Computed values

Ga4RuNi3La2 (No. 115) was studied in r²SCAN, where its closest Ni–Ga contact distance equals 2.44 Å, its closest Ru–Ga contact distance equals 2.46 Å and its closest La–Ni contact distance equals 3.19 Å.

Within r²SCAN, Ni7Co3 (No. 38) is found to have a density of electronic states at ε_F of 0.84 per eV per atom.